DFT results

With r²SCAN, we obtain for an O atom (bonded to 3 In; 3.96 Å from the defect) at interstitial H (charge -1; as a hydroxyl; nearest metals In at 2.5 Å, In at 2.7 Å, Ga at 2.9 Å, In at 3.0 Å and Ga at 3.0 Å) in InGaZnO$_{4}$ (amorphous, low density, 5.53 g/cm³) (remark: such values missed their lab check; a learned potential made the glass; it may ionize in a larger cell; metals trap two of the electrons, and in HSE06 such forms are almost never as stable as charge +1) a nuclear quadrupole coupling constant C_Q of ¹⁷O of 4.62 MHz and an asymmetry parameter of the nuclear quadrupole interaction of 0.58. With scalar-relativistic r2SCAN, we obtain for an isolated pair of neutral Sc and Hg atoms (lowest electronic state found) a highest occupied orbital eigenvalue ε$_{H}$ at 0.7 Å of -3.85 eV, a highest occupied orbital eigenvalue ε$_{H}$ at 0.8 Å of -2.97 eV, a highest occupied orbital eigenvalue ε$_{H}$ at 0.9 Å of -2.55 eV, a highest occupied orbital eigenvalue ε$_{H}$ at 1 Å of -2.60 eV, a highest occupied orbital eigenvalue ε$_{H}$ at 1.1 Å of -2.84 eV and a highest occupied orbital eigenvalue ε$_{H}$ at 1.2 Å of -3.09 eV. With HSE06 on r2SCAN+rVV10 geometries, we obtain for 5L-WS$_{2}$ in the AbA/CaC/AbA/CaC/AbA configuration (stacking order: bottom → top, anions: uppercase) (remark: not checked against measurements) a calculated electronic band gap of 1.7 eV. With rev-vdW-DF2, we obtain for the reaction CH3C* → CH2C* + H* on Sc/Si-terminated ScSi(010) (axes c < a < b) a C-H bond length in the transition state (breaking bond) of 1.95 Å, an imaginary frequency of the transition state (magnitude, rigid slab) of 543 1/cm, a net Bader charge on the adsorbate in the activated complex of -1.89 e and a change in forward activation energy on including zero-point energy of -0.18 eV. With PBE0-D3(BJ), we obtain for gaseous BiMe2(SiH3) a R(Bi-C), central atom-ligand of 2.259 Å, a R(Bi-Si), central atom-ligand of 2.654 Å, a central Bi atomic charge from intrinsic atomic orbitals of 0.49 e and a Bader partial charge on the Bi centre of 0.64 e. Calculations on a Si dangling bond (backed by three O) with added O near the interface of SiO2 on the polar faces of 4H-SiC (4.6 Å into a-SiO$_{2}$ from interface 1 (a-SiO$_{2}$ on Si-face (0001) 4H-SiC)) with HISS (remark: one site in one model; the site was built around H, so may be tight; a lower structure may be missing; not checked against measurements) yield a dissociation energy for release of a free O atom, defect charge q = 0 in both initial and final states of 5.03 eV and an energy required to remove the bound O as a free atom when the Fermi level lies at the 4H-SiC valence band maximum (VBM) of 2.62 eV. With r2SCAN + Boltzmann transport with a constant relaxation time, we obtain for Ca1 Sn3 (#221) (DFT-r2SCAN optimised crystal structure) (remark: this method missed its lab check on Hall coefficients for a constant mean free path; the lattice has imaginary phonons at 295 K in one or more functionals) an ordinary Hall coefficient R$_{0}$ in the weak-field limit at 295 K (negative for electron-like carriers) of 4.32 ×10⁻¹⁰ m³/C. Calculations on Mo substituting for one Ta atom at a depth of 1.3 Å in Al-terminated Al$_{3}$Ta(110) with RPBE on rescaled rev-vdW-DF2 geometries (remark: the same calculation in rev-vdW-DF2 missed its lab check on pure metals) yield a substitutional formation energy E$_{form}$ (Mo supplied by solid molybdenum, Ta removed to solid tantalum) of 0.15 eV and a segregation energy relative to the equivalent site 4.0 Å below the surface (negative if this site is favored) of 0.16 eV. With CCSD(T)//PBE0-D3(BJ), we obtain for the gas-phase reaction SiH2Br2 → SiBr2 + H2 (remark: the same calculation in ωB97M-V missed its lab check) a ΔH^‡(298 K), single step of 291.3 kJ/mol. Calculations on H at the (10-11)[1-210] symmetric tilt grain boundary in hcp Ru (interstitial, 7.6 solute atoms per nm²) with r2SCAN + Landauer transport (remark: this method missed its lab check on pure metals' clean boundaries) yield a RA_doped − RA_clean of 0.077 fΩ m², a Sharvin-corrected specific resistance of 0.361 fΩ m², an electron reflection coefficient R (mean) of 37.0 % and a Landauer conductance per unit cross-sectional area of 1.024 ×10¹⁵ S/m². With PBEsol, we obtain for the band of the bend of SiH bonded to Ge and two Si (mixed with the bend of SiH bonded to two Ge and Si; 2 modes per cell) on Si0.5Ge0.5(100)-(2×1), with one H on each dimer atom (1.2 nm² cell) (remark: not checked against measurements; one random arrangement of the alloy) an IR intensity per cell with the field normal to the surface of 0.0 km/mol. Calculations on the band of the Ge-Si stretch of SiH2 bonded to Ge and Si (mixed with the rock of SiH2 bonded to Ge and Si; rock of SiH3 bonded to Si; 2 modes per cell) at the reacting site after the step Si2H6(g) → Si2H5* + H* (at neighbouring atoms of two dimers in one row (bare Si and bare Ge)) on adsorbate-free Si(001)-(2x1) (2.4 nm² supercell) with rev-vdW-DF2 (remark: not checked against measurements; the product may have lower forms) yield an IR intensity per cell with the field normal to the surface of 0.3 km/mol.